First-principles data

[r²SCAN] MgCdZn4O6 (space group Cm): E_form = -1.79 eV/atom